1. tetragonal calcium aluminum zirconium selenide CaAl2ZrSe6 (I-42m, No. 121): SevenNet-0 (machine-learned potential) E_form -0.90 eV atom⁻¹